With r2SCAN meta-GGA, we obtain for MgPd7Si2 in I4/mmm, No. 139 a bulk modulus of 161 GPa.
With r²SCAN+rVV10, we obtain for Zr3PtC in Pnma, No. 62 a bulk modulus of 169 GPa.